Calculated properties

According to DFT-r2SCAN, Ca4Ag2Au (R-3m, #166) has a nearest-neighbour bond length d(Ca–Ag) of 3.13 Å and a nearest-neighbour bond length d(Ca–Au) of 3.13 Å. At the DFT-r2SCAN level, AgHgF3 (R3c, #161) shows a nearest-neighbour bond length d(Hg–F) of 2.26 Å and a nearest-neighbour bond length d(Ag–F) of 2.34 Å. According to DFT-r2SCAN, Ti2NiGa2 (P4/mbm, #127) has a nearest-neighbour bond length d(Ni–Ga) of 2.36 Å and a nearest-neighbour bond length d(Ti–Ga) of 2.58 Å. According to DFT-r2SCAN, ZrTa3N6 (P21/m, #11) has a nearest-neighbour bond length d(Ta–N) of 2.02 Å and a nearest-neighbour bond length d(Zr–N) of 2.28 Å. According to r2SCAN+U, CaCuO2 (C2/m, #12) has a nearest-neighbour bond length d(Cu–O) of 1.99 Å and a nearest-neighbour bond length d(Ca–O) of 2.31 Å. According to DFT-r2SCAN, Ba2Pt4AuGe3 (P-4m2, #115) has a nearest-neighbour bond length d(Pt–Ge) of 2.49 Å, a nearest-neighbour bond length d(Pt–Au) of 2.70 Å and a nearest-neighbour bond length d(Ba–Au) of 3.39 Å. According to DFT-r2SCAN, CaRhAs (P-62m, #189) has a nearest-neighbour bond length d(Rh–As) of 2.57 Å and a nearest-neighbour bond length d(Ca–As) of 2.89 Å. At the r2SCAN+U+rVV10 level, RbMnInCl4 (P21/m, #11) shows a nearest-neighbour bond length d(Mn–Cl) of 2.33 Å, a nearest-neighbour bond length d(In–Cl) of 2.93 Å and a nearest-neighbour bond length d(Rb–Cl) of 3.21 Å. At the DFT-r2SCAN level, CaCo2C2 (I4/mmm, #139) shows a nearest-neighbour bond length d(Co–C) of 1.92 Å and a nearest-neighbour bond length d(Ca–C) of 2.85 Å. According to DFT-r2SCAN, Ir5Zn2SiB2 (P4/mbm) has a nearest-neighbour bond length d(Ir–B) of 2.16 Å, a nearest-neighbour bond length d(Ir–Si) of 2.50 Å and a nearest-neighbour bond length d(Zn–B) of 2.62 Å. At the r2SCAN+U level, Ba2CoNbO6 (I4/mmm, #139) shows a nearest-neighbour bond length d(Co–O) of 1.91 Å, a nearest-neighbour bond length d(Nb–O) of 1.98 Å and a nearest-neighbour bond length d(Ba–O) of 2.85 Å. At the DFT-r2SCAN level, Ca3NCl3 (P21/m, #11) shows a nearest-neighbour bond length d(Ca–N) of 2.43 Å and a nearest-neighbour bond length d(Ca–Cl) of 2.68 Å. At the DFT-r2SCAN level, La2Al (P-62m, #189) shows a nearest-neighbour bond length d(La–Al) of 3.16 Å. At the DFT-r2SCAN level, BaPbSn (P3m1, #156) shows a nearest-neighbour bond length d(Pb–Sn) of 3.04 Å and a nearest-neighbour bond length d(Ba–Sn) of 3.50 Å. According to DFT-r2SCAN, Co2Ni6Rh (C2/m, #12) has a nearest-neighbour bond length d(Co–Ni) of 2.44 Å, a dNN(Ni–Ni) of 2.46 Å and a nearest-neighbour bond length d(Ni–Rh) of 2.51 Å. According to r2SCAN+U, Rb3K3PuI8 (R-3m, #166) has a nearest-neighbour bond length d(Pu–I) of 3.28 Å, a nearest-neighbour bond length d(K–I) of 3.55 Å and a nearest-neighbour bond length d(Rb–I) of 3.67 Å.